## Ga dangling bond back-bonded to three N atoms near the interface of SiO<sub>2</sub> on the polar faces of GaN, 0.7 Å into the GaN from interface 1, the Ga face, (0001), of GaN against SiO2, total charge 0, reaction: Ga-H + H2O → Ga-OH + H2
DFT-r2SCAN results
remark: one path at one site in one model; an end point may not be fully relaxed; the path dips below its end; not checked against measurements
reaction energy (final less initial state): 2.18 eV

## Rh2Si-terminated MnP-type RhSi(101) / 7 atomic planes of Ta-terminated rock-salt TaN(111) / Rh2Si-terminated MnP-type RhSi(101) junction, layers named in order from the bottom, domain matching 4:12:4 in surface cells, strain within 3.1%, close-packed rows offset in azimuth by 11° then 11° relative to the preceding layer, two leads crystallographically aligned
DFT-r2SCAN results
remark: this method missed its lab check; an idealized interface; a layer is distorted or partly rebuilt
work of adhesion (between the TaN and the upper RhSi): 4.54 J/m²

## gaseous Hf(SH)⁺, singlet, cation of: (sulfanyl)hafnium
ωB97M-V//ωB97X-D3(BJ) results
remark: spin-contaminated
electronic energy of the triplet relative to the singlet: 0.40 eV

## decomposition CH<sub>2</sub>OH* → CHOH* + H* over Si-terminated IrSi(011), indexed with b < a < c
harmonic transition-state theory on RPBE//rev-vdW-DF2 results
log10 of the forward rate constant in s⁻¹ (200 °C): 9.1
log10 of the forward rate constant in s⁻¹ (300 °C): 9.9
log10 of the forward rate constant in s⁻¹ (400 °C): 10.4
log10 of the backward rate constant in s⁻¹ (300 °C, per site at unit coverages): 10.2

## amorphous InGaZnO4 with 6.9 OH per nm², tetrakis(dimethylamido)hafnium adsorbed on a full inhibitor layer of aniline (bound by aniline + OH* → C6H6N* + H2O; 4.3 per nm²), 1.16 nm² cell
transition-state theory on r²SCAN+rVV10 results
remark: not checked against measurements; one patch of a glass that a learned potential made; the slab has a lower form; with estimated vibrations
Arrhenius activation energy of molecular desorption (250 °C): 0.74 eV
log10 of the prefactor of molecular desorption in s⁻¹ (250 °C): 19.1
log10 of the rate constant of molecular desorption in s⁻¹ (150 °C): 10.3
log10 of the rate constant of molecular desorption in s⁻¹ (250 °C): 12.0

## CHCHCHCHCH adsorbed on W(110)
rev-vdW-DF2 results
shortest bond from adsorbate C to surface W: 2.15 Å
shortest bond from adsorbate H to surface W: 2.04 Å
longest C-C bond length within the adsorbate: 1.47 Å
C-H bond length within the adsorbate: 1.15 Å

## rock-salt GaN doped with 8.33 at.% Y (cation basis), fully relaxed Ga<sub>44</sub>Y<sub>4</sub>N<sub>48</sub> supercell, one special quasi-random structure
r²SCAN+rVV10 results
effective coordination number of Ga: 5.8
mean bond length of Ga: 2.116 Å
effective coordination number of Y: 6.0
mean bond length of Y: 2.291 Å
effective coordination number of N: 5.8
mean bond length of N: 2.127 Å

## the reaction SiH3Cl* → SiH3* + Cl* on Si-terminated C49-TiSi2(021) (axes a < c < b)
rev-vdW-DF2 results
remark: this method missed its lab check; further bonds break past the saddle
activation barrier from the adsorbed reactant: 0.07 eV
energy of the transition state relative to the gas-phase reactant: -0.34 eV

## the reaction NH2NH* → NH2N* + H* on Mo(321)
rev-vdW-DF2 results
N-H distance in the transition state (breaking bond): 1.35 Å
magnitude of the transition state's imaginary frequency (rigid slab): 1272 cm-1
net Bader charge on the adsorbate in the transition state: -0.79 e
zero-point correction to the forward barrier: -0.21 eV

## amorphous 1:1:4 indium-gallium-zinc oxide, In atom (bonded to 6 O; to 5 O without the defect; 2.67 Å from the defect) at interstitial H (charge -1; as a hydroxyl; nearest metals Zn at 2.5 Å, In at 2.5 Å, Zn at 2.6 Å, Zn at 2.6 Å and In at 2.7 Å)
LAK on r²SCAN geometries results
remark: such values missed their lab check, which had only other elements; a learned potential made the glass; it may ionize in a larger cell; metals trap two of the electrons, and in HSE06 such forms are almost never as stable as charge +1; includes a lasting rearrangement of the glass
quadrupole coupling C_Q of ¹¹⁵In: 86 MHz

## beta-Si3N4 [P63/m], Fe on Si's site, net spin 4 μB at charge 0 and 5 μB at charge -1
DD-r²SCAN results
remark: the spin is unsure; may be a broken-symmetry spin state
mass-weighted displacement ΔQ between the charge states (0/-1): 1.06 amu^½ Å
largest displacement of an atom between the charge states (0/-1): 0.10 Å

## gas-phase reaction IrBr → Ir + Br
a collision-limit estimate on CCSD(T)//PBE0-D3(BJ) results
remark: not checked against measurements; spin-orbit coupling is treated only roughly
log10 of an upper bound on the high-pressure rate constant in s⁻¹ (200 °C): -15.4
log10 of an upper bound on the high-pressure rate constant in s⁻¹ (300 °C): -10.1
log10 of an upper bound on the high-pressure rate constant in s⁻¹ (400 °C): -6.4

## an isolated pair of neutral Li and Os atoms, lowest electronic state found, classical scattering by the repulsive part of the potential, by centre-of-mass energy
scalar-relativistic r²SCAN results
remark: not checked against measurements
momentum-transfer cross section (at 100 eV): 2.06 Å²
momentum-transfer cross section (at 300 eV): 1.14 Å²
momentum-transfer cross section (at 1000 eV): 0.523 Å²
momentum-transfer cross section (at 3000 eV): 0.222 Å²

## dangling bond on a Ga atom back-bonded to two As and one O, near the interface between Al<sub>2</sub>O<sub>3</sub> and GaAs(001) terminated by Ga, 0.8 Å into the GaAs from interface 1, the upper cation-terminated (001) face of GaAs against Al2O3, total charge 0, reaction: Ga• + H2O → Ga-OH + H
LC-ωPBE results
remark: one path at one site in one model; the released atom ends up bonded, not free; an end point may not be fully relaxed; more than one step, with one saddle converged; the products have a lower arrangement; not checked against measurements
reverse barrier: 0.37 eV

## calcium–niobium neutral-atom pair in isolation, lowest state found, V(r)/(Z_1Z_2e²/4πε_0r)
scalar-relativistic r²SCAN results
remark: not checked against measurements
screening function (2 Å apart): 0.000156
screening function (2.2 Å apart): -6.17e-05
screening function (2.4 Å apart): -0.000200

## an isolated pair of neutral Ga and Cs atoms, lowest electronic state found, positive if the Cs end is positive
scalar-relativistic r²SCAN results
dipole moment (2.2 Å apart): 6.68 D
dipole moment (2.4 Å apart): 7.00 D
dipole moment (2.6 Å apart): 7.47 D
dipole moment (2.8 Å apart): 8.06 D

## cyclo[C(C(CH)(CH<sub>2</sub>))CCHC(CH<sub>3</sub>)CHCH]* → cyclo[C(C(CH)(CH<sub>2</sub>))CCHC(CH<sub>2</sub>)CHCH]* + H* on Ru(10-15)
RPBE//rev-vdW-DF2 results
activation barrier from the adsorbed reactant: 0.76 eV

## single W adatom on the Cu(100) surface whose outermost layer is one-quarter Al
r²SCAN+rVV10 results
remark: functionals disagree on its spin; the added element's arrangement is assumed
distance to the nearest Cu atom (at the easiest hop's saddle): 2.41 Å
height above the clean surface's outermost atom (at the easiest hop's saddle): 1.92 Å
Bader charge (at the easiest hop's saddle): -0.25 e
magnitude of its Hirshfeld spin moment (at the easiest hop's saddle): 3.87 μB

## the reaction Rh(MeCp)(chd)* → Rh(MeCp)* + chd* on Rh(211), chd: 1,3-cyclohexadiene
RPBE//rev-vdW-DF2 results
remark: this method puts whole depositions too far uphill
reaction energy (each species adsorbed separately): -2.58 eV

## interstitial molecular O<sub>2</sub> in amorphous In-Ga-Zn-O with In:Ga:Zn of 1:4:1, adjacent to a void, where the charge 0 state is a triplet O<sub>2</sub> molecule with one O bound to In (2.62 Å) and one bound to no metal
DFT-r2SCAN results
remark: a learned potential made the glass; not checked against measurements, and a related check on crystals missed; one site in one model; includes a lasting rearrangement of the glass
effective correlation energy U: 0.36 eV

## reaction Co(iPr-amd)* → Co* + iPr-amd* on Si-terminated CoSi2(111), iPr-amd: N,N'-diisopropylacetamidinate
harmonic transition-state theory on r²SCAN+rVV10//rev-vdW-DF2 results
remark: the same calculation in rev-vdW-DF2 missed its lab check on barriers; the saddle has no imaginary mode on a rigid slab
log10 of the forward rate constant in s⁻¹ (200 °C): 4.8
log10 of the forward rate constant in s⁻¹ (300 °C): 6.1
log10 of the forward rate constant in s⁻¹ (400 °C): 7.0
log10 of the backward rate constant in s⁻¹ (300 °C, per site at unit coverages): 5.7

## non-crystalline SrTiO<sub>3</sub>, reaction Ti-O + H2O → Ti-OH + H-O of one molecule with one Ti-O bond, at a representative 1.78 Å Ti–O bond, attacked Ti coordinated by 4 O, leaving O by 1 Ti and 3 Sr at 99°, 108° and 133° to the bond
PBE0-D3(BJ) on r²SCAN+rVV10 geometries results
remark: a learned potential made the glass
calculated gap of the cell at Γ (before the molecule comes): 5.25 eV
calculated gap of the cell at Γ (with the molecule beside it, before it reacts): 5.24 eV

## VN [P-6m2], vanadium-site copper (Cu<sub>V</sub>)
DFT-r2SCAN results
Bader charge of Cu: 0.65 e
magnetic moment of Cu: 0.0 μB
relaxation volume: 1.2 Å³
shortest Cu-N distance: 2.15 Å
shortest Cu-V distance: 2.58 Å

## transition state of the gas-phase oxidative addition MoCp(CO)(NO) + HCl → MoHCpCl(CO)(NO), via the spin-singlet route
ωB97X-D3(BJ) results
magnitude of the imaginary frequency: 483 cm-1
total Hirshfeld charge on the first reactant's atoms: -0.15 e

## H<sub>2</sub>O over fluorinated c-Y<sub>2</sub>O<sub>3</sub>(111) (bixbyite, 3.1 F_br per nm²), molecularly adsorbed at 0.52 per nm²
ωB97M-V//r²SCAN+rVV10 results
remark: not checked against measurements
adsorption energy (negative if bound): -1.07 eV

## Si(100)-(2×1) slab fully F-capped at the dimers, one F per dimer atom, etch step (*Si)SiF3 + HF(g) → *SiH + SiF4(g) (HF breaking the last Si-Si back bond; once the site has reacted with 2 F2), cell area 1.18 nm²
r²SCAN+rVV10 results
remark: this method missed its lab check on barriers
activation barrier (from the adsorbed state): 1.52 eV
transition-state energy (relative to the separated reactants): 1.21 eV
reverse barrier (from the adsorbed products): 3.11 eV
overall barrier (largest rise from any state to a later one, desorption included): 1.52 eV

## an O vacancy holding two H in amorphous In-Ga-Zn oxide (In:Ga:Zn = 5:1:3), Fermi level at the conduction band minimum, against ½O2 and ½H2
HISS results
remark: a learned potential made the glass; not checked against measurements
standard deviation over sites of the formation energy (charge +2): 0.36 eV
standard deviation over sites of the formation energy (charge 0): 0.57 eV

## Cl2 adsorbed on α-cristobalite SiO2(101) with 4.9 Si-CH3 per nm², coverage 0.61 per nm², reacted: split into CH3Cl (with CH3 from the surface, unbound) and Cl (on Si), 1 Cl-Cl bond opened
HSE06-D3//r²SCAN+rVV10 results
remark: not checked against measurements; other products may be lower
reactive adsorption energy from the gas (negative if exothermic): -2.39 eV

## aqueous complexation reaction [Ru(H<sub>2</sub>O)<sub>6</sub>]3+ + C<sub>7</sub>H<sub>6</sub>N<sub>2</sub> = [Ru(C<sub>7</sub>H<sub>6</sub>N<sub>2</sub>)(H<sub>2</sub>O)<sub>5</sub>]3+ + H<sub>2</sub>O, ligand, in any protonation state: benzimidazole
PBE0-D3(BJ)/SMD//B3LYP-D4 with 12 explicit outer waters results
remark: the same calculation in ωB97M-V/SMD missed its lab check; the method's mean absolute error on like measurements is 2.2 log units
log10 of the binding constant at 25 °C: 9.7

## NiSi2 [Fm-3m], (310) surface
optB88-vdW//rev-vdW-DF2 results
remark: not checked against measurements
work function: 4.94 eV
measured: NiSi2 (Fm-3m): work function = 5.03 eV

## wurtzite GaN [P6<sub>3</sub>mc], nitrogen self-interstitial (N<sub>i</sub>), overall spin moment 2 μB when the defect charge is +1, 1 μB when it is 0
DFT-HSE06 results
remark: such values missed their lab check
emission width at 0 K (hole capture at charge 0): 0.49 eV

## RhAl [Pm-3m], free-standing wire, 1.16 nm across and running along [100],, 24 atoms per unit cell, composition Al<sub>12</sub>Rh<sub>12</sub>
DFT-r2SCAN results
remark: not checked against measurements
excess energy over the bulk crystal (0 K): 0.670 eV/atom
excess energy per nominal surface area (0 K): 2.37 J/m²